Simulation summary

Co2FeNi2Pt in P4mm, tetragonal by MACE-MPA-0 (machine-learned potential) -> bulk modulus B0 202 GPa
Cd2MgSe4Zn in P-42m, tetragonal by DFT-PBEsol -> bulk modulus B0 54 GPa
H6LiMnTl2 in P-3m1, trigonal by PET-OMat-S (machine-learned potential) (remark: doubtful: it relaxed to a cell whose proportions differ from the given one's by over 8%) -> bulk modulus B0 16 GPa
AsC2Mn4Sn in P-6m2, hexagonal by DFT-PBEsol (remark: not the ground state) -> bulk modulus B0 188 GPa
Cu9Ga2Zn in P4/mmm, tetragonal by PET-OMat-S (machine-learned potential) -> bulk modulus B0 119 GPa
ordered ZrI2.5Br0.5 in Amm2, orthorhombic by rVV10 -> bulk modulus B0 17 GPa
Co15FeNi4 in P4/mmm, tetragonal by MEAM (force field) -> bulk modulus B0 210 GPa
NiCo6Al in P4/mmm by DFT-PBEsol -> bulk modulus B0 217 GPa
CdTiGa2 in P4/mmm by DFT-r2SCAN -> bulk modulus B0 103 GPa
zinc-blende aluminum antimonide by DFT-PBEsol -> bulk modulus B0 54 GPa [measured: bulk modulus 57.3 GPa (4-coordinated)]
MgNa2SSe3Sn in Cm, monoclinic by PET-OMAD-S (machine-learned potential) -> bulk modulus B0 29 GPa
Br7Nb3Te in P3m1, trigonal by SevenNet-l3i5+D3(BJ) (machine-learned potential) -> bulk modulus B0 25 GPa